Within r2SCAN, the (001) Ca2(O2)F2 surface (No. 12) (top layer F, then Ca) is found to have a tensile surface stress averaged over directions of 1.7 N/m.

Ba on Hf's site next to Zr on Hf's site in monoclinic HfO2 (P21/c) was studied in HSE06 (remark: the host may rearrange around Ba_Hf–Zr_Hf(0)), where its net spin moment (charge 0) equals 0 μB.

A neutral iodine monovacancy (V_I) in rock salt sodium iodide (net charge 0, unpaired electrons: 1) was studied in CCSD(T) embedded in RPA+ (remark: In sodium's salts so few virtual orbitals probably leave it 0.1 to 0.3 eV too low; this method missed its lab check), where its formation energy (against half a free I2 molecule) equals 4.07 eV.

A neutral scandium monovacancy (V_Sc) in ScMn6Sn6 (No. 191) (Sc-rich) was studied in r2SCAN, where its defect formation energy equals 1.99 eV.